DFT results

Ag2OF (space group C2/m, monoclinic) by r2SCAN meta-GGA => theoretical density 7.45 g/cm³, formation energy ΔEcp relative to the most competing phases 17 meV atom⁻¹, atomisation energy per atom 3.01 eV atom⁻¹, D(EF) 0.36 per eV per atom
Lu2Sr2O5 (space group Pbam, orthorhombic) by r2SCAN meta-GGA => theoretical density 7.41 g/cm³, formation energy ΔEcp relative to the most competing phases 87 meV atom⁻¹, atomisation energy per atom 6.34 eV atom⁻¹
BaTe (space group Cmcm, orthorhombic) by r2SCAN+rVV10 => theoretical density 5.46 g/cm³, formation energy ΔEcp relative to the most competing phases 105 meV atom⁻¹, atomisation energy per atom 4.36 eV atom⁻¹; vs measured: BaTe (Fm-3m): density 5.13 g/cm³ (298 K), cohesive energy 3.66 eV per atom (heats of formation)
RhSc2O5 (space group Pmn2_1, orthorhombic) by r2SCAN meta-GGA => theoretical density 4.81 g/cm³, formation energy ΔEcp relative to the most competing phases 79 meV atom⁻¹, atomisation energy per atom 6.15 eV atom⁻¹, D(EF) 0.13 per eV per atom